First-principles data

Formula & Symmetry & Case & Method & Remark & Result & experimental value \\
\hline
Mo3ReS6Te2 & Cm & - & r2SCAN+D3(BJ) & - & shortest distance from Re to its first shell of neighbours 2.359 Å; longest distance from Re to its first shell of neighbours 2.394 Å & - \\
SrPbSn₂O₆ & No. 121 & - & HSE06+BSE & - & reflectance at 589 nm 15.81 %; refractive index at 589 nm 2.320 & - \\
CoRu₆Cu₅ & No. 71 & - & r2SCAN & - & energy of formation 0.38 eV per atom & - \\
VAu₃ & No. 221 & using the VPt₃ cell parameters & MACE-MPA-0 (machine-learned potential) & - & longitudinal speed of sound in a polycrystal 4.538 km/s; transverse speed of sound in a polycrystal 1.939 km/s; elastic Debye temperature 263.9 K & - \\
TlLuTe₂ & No. 194 & - & BEEF-vdW & without LO-TO splitting & top optical phonon 150 cm⁻¹ & - \\
Ba2SH2 & I4/mmm & - & LDA & - & hole mass (harmonic mean over directions) 1.632 m_e; median energy of the optical transitions 5.438 eV & - \\
Ag₅Cu₄Ge₂Sb & No. 156 & - & r2SCAN & doubtful: it includes the strain energy of another functional's geometry & energy of formation 0.17 eV per atom & - \\
HfMn₂Ni₉ & No. 123 & +1.5% uniaxial deformation along [100], cell otherwise fixed & PBEsol & - & net moment 0.75 μB per atom & - \\
Pb₃Sn₂HgTe₆ & No. 12 & - & r2SCAN & - & density of states within about 0.4 eV of the Fermi level 0.246 states/eV per atom; shear modulus (Hill average) 17.65 GPa; Young's modulus (Hill average) 46.53 GPa; Poisson's ratio (Hill average) 0.318; longitudinal speed of sound in a polycrystal 2.933 km/s; transverse speed of sound in a polycrystal 1.516 km/s & - \\
MgNa₂SnS₄ & No. 82 & - & r2SCAN & - & energy of formation -1.18 eV per atom & - \\
SrPdAl2 & P21/m & - & HSE06 & - & volume 22.5 Å³ per atom & - \\
Lu₂BiO₂ & No. 139 & - & r2SCAN & - & lattice constant a 3.791 Å; lattice constant c 13.22 Å; density 10.33 g/cm³; mean distance to the nearest neighbour 2.441 Å & a = 3.806, c = 13.063 Å (ThCr2Si2 type, polycrystal, excess oxygen incorporated using CaO, powder XRD Rietveld) \\
VAu & R-3m & - & PBEsol+DMFT & - & largest lasting moment of a d shell in the paramagnet 0.963 μB; largest instantaneous moment of a d shell 2.253 μB; mass enhancement of the quasiparticles 1.863 & - \\
Rh₆PdCu & No. 12 & - & MACE-MPA-0 (machine-learned potential) & - & volume 14.0 Å³ per atom & - \\
β1-K₂UF₆ & - & - & SevenNet-0 (machine-learned potential) & - & shear modulus (Hill average) 17.59 GPa; Young's modulus (Hill average) 46.46 GPa; Poisson's ratio (Hill average) 0.321; longitudinal speed of sound in a polycrystal 3.672 km/s; transverse speed of sound in a polycrystal 1.887 km/s; elastic Debye temperature 249.4 K & - \\
Ru₂Co₂Cu & No. 107 & - & PBEsol & - & net moment 0.15 μB per atom & - \\